Calculated properties

Formula & Symmetry & Method & Remark & E_f [eV/atom] \\
\hline
monoclinic Ag₂Tl₂S₃Se & C2 & PET-MAD-S 1.6 (machine-learned potential) & - & -0.26 \\
In2Sc3P5 & C2/m & SOGGA & doubtful: it includes the strain energy of another functional's geometry & -0.80 \\
rhombohedral RhSc₃S₆ & R3̄ & DFT (r2SCAN) & - & -1.75 \\
tetragonal Ti₂VCu & P4₂/mmc & SevenNet-0 (machine-learned potential) & - & -0.03 \\